Compound, Symmetry, Case, Method, G-modulus [GPa], Young's modulus (Y) [GPa]
tetragonal Er5Ni2Sb, I4/mcm, nonmagnetic calculation, r2SCAN, 26.3, 70.3
SrCu4Si2, Cmmm, -, r2SCAN, 55, 137
rhombohedral AlSiAs, R3m, -, r2SCAN, 50, 124
tetragonal FeNi4, I4/m, -, r2SCAN, 94, 246
BaMg3GeN4, P-1, -, r2SCAN, 75, 186
tetragonal SmScSi, I4/mmm, -, r2SCAN, 51, 125
rhombohedral MgHfN2, R-3m, -, r2SCAN+rVV10, 148, 356
Na3Sn4S8, P2/m, -, r2SCAN+rVV10, 22, 56
Y2FeCo2, Immm, -, r2SCAN, 27, 74
Pd3Al2, I4/mmm, -, r2SCAN, 53, 145
hexagonal Ti4AlC3, P63/mmc, -, r2SCAN, 149, 352
tetragonal Ti2CrB2, P4/mbm, -, PBEsol, 180, 430
monoclinic CuNiV4O12, C2, -, r2SCAN+U, 35, 90
ZnBe3Te4, P-43m, -, r2SCAN+rVV10, 37, 91
tetragonal Al2GeTe, I-42d, -, r2SCAN+rVV10, 33, 82
orthorhombic Nb6AlC4, Cmcm, -, r2SCAN, 142, 354
Ag2InF6, P321, -, r2SCAN, 12, 33
tetragonal CaAg2GeS4, P-42m, -, r2SCAN, 10, 28
half-Heusler LiMgSb, F-43m, -, r2SCAN, 29, 71
orthorhombic Ge2Te, Cmcm, -, r2SCAN+D4, 20, 50
monoclinic ordered In0.25Al0.75N, Cm, -, r2SCAN, 103, 261
tetragonal NaLaTiO4, P4/nmm, -, r2SCAN, 55, 144
orthorhombic Co3Ni13, Amm2, -, r2SCAN, 86, 229
tetragonal KCdSb, P4/nmm, -, r2SCAN+rVV10, 14, 36
SrIn5, P6/mmm, -, r2SCAN, 13, 36
rhombohedral GdCrF6, R-3, -, r2SCAN+U, 20, 37
CoAl2, Fd-3m, -, r2SCAN, 85, 212
tetragonal ordered AlAs0.5P0.5, I-42d, -, r2SCAN+rVV10, 48, 121
monoclinic Li3TaO4, P2/c, -, r2SCAN, 64, 158
Ti2WPd, P4/mmm, -, r2SCAN, 64, 171
monoclinic SrWN3, C2/m, -, r2SCAN, 51, 131
hexagonal Mn2ZnC, P63/mmc, -, r2SCAN, 98, 239